compound	space group	case	experiment	method	remark	result
IrPd2NiSi4	Pm	-	-	DFT (r2SCAN)	-	N(E) within ~0.2 eV of E$_F$ 0.228 states/eV per atom
AlFeSi$_2$	Cmcm, #63	[001] axis strained uniaxially by +3%	-	vdW-DF3-opt2	-	N(E) within ~0.2 eV of E$_F$ 0.370 states/eV per atom
AlW$_7$	P4/mmm, #123	-	-	DFT-PBEsol	-	N(E) within ~0.2 eV of E$_F$ 0.579 states/eV per atom
cubic NbO$_3$Sr	-	biaxially strained by -0.8% in the (111) plane	-	TM	-	N(E) within ~0.2 eV of E$_F$ 0.244 states/eV per atom; total energy per atom referenced to zero strain 1.475 meV per atom; mean in-plane stress σ$_∥$ (positive = tensile) -2.041 GPa
InLa$_2$O$_2$	I4/mmm, #139	in the La$_2$BiO$_2$ lattice	-	v2-sregTM	-	N(E) within ~0.2 eV of E$_F$ 0.993 states/eV per atom
CsCl-type CuPd	-	-	-	WC	-	N(E) within ~0.2 eV of E$_F$ 1.006 states/eV per atom; ⟨v$_F$⟩ 2.992 10⁵ m/s
platinum monogermanide (PtGe)	P6$_3$/mmc, #194	-	-	TASK	-	N(E) within ~0.2 eV of E$_F$ 0.374 states/eV per atom
Pt3Cu7	Cm	-	-	hybrid DFT (HSE06)	-	N(E) within ~0.2 eV of E$_F$ 0.290 states/eV per atom
Mn3FeB3C	Pm	+1.6% biaxial strain in the (001) plane	-	DFT-PBEsol	-	N(E) within ~0.2 eV of E$_F$ 0.502 states/eV per atom; degree of spin polarisation around E$_F$ -43.43 %; largest local spin magnetic moment μ$_{spin}$ 1.645 μ_B; total energy per atom referenced to zero strain 6.013 meV per atom; mean in-plane stress σ$_∥$ (positive = tensile) 7.707 GPa
Lu4CGa2	I4/mmm	-	-	AM05	-	N(E) within ~0.2 eV of E$_F$ 0.279 states/eV per atom
Ni2Te	Cmcm	on the lattice of Ni2Se	-	DFT (r2SCAN)	-	N(E) within ~0.2 eV of E$_F$ 0.938 states/eV per atom
tin(II) selenide (SnSe)	P$\bar{6}$m2, #187	-	SnSe (Pnma): shear modulus 9.7 GPa (ultrasonic pulse echo), Young's modulus 26.4 GPa (ultrasonic pulse echo)	DFT (r2SCAN)	-	N(E) within ~0.2 eV of E$_F$ 0.260 states/eV per atom; ⟨v$_F$⟩ 6.557 10⁵ m/s; arithmetic mean of the Voigt and Reuss shear moduli 11.09 GPa; Hill Young's modulus E$_H$ 30.79 GPa; c$_{11}$ 46.01 GPa; c$_{12}$ 38.17 GPa
Se$_4$SnZr	-	free-standing 2D crystal, isotropic in-plane strain of -1%	-	LDA (VWN)+SOC	-	N(E) within ~0.2 eV of E$_F$ 0.220 states/eV per atom
Al$_5$Ni$_3$Pt$_2$	P2/m, #10	+2.4% strain along [001], no Poisson relaxation	-	DFT (r2SCAN)	-	N(E) within ~0.2 eV of E$_F$ 0.343 states/eV per atom; total energy per atom referenced to zero strain 6.202 meV per atom; σ$_{uniaxial}$ (tensile > 0) 6.252 GPa
SnTi$_3$	Pm$\bar{3}$m, #221	+1.6% biaxial strain in (001), no Poisson relaxation	-	vdW-DF2	doubtful: the average over energy may be far from the value at the Fermi level itself, and can even change the other way	N(E) within ~0.2 eV of E$_F$ 1.709 states/eV per atom
BaFPRu	P4/nmm, #129	+2% strain along [100], no Poisson relaxation	-	DFT (LDA)	-	N(E) within ~0.2 eV of E$_F$ 0.333 states/eV per atom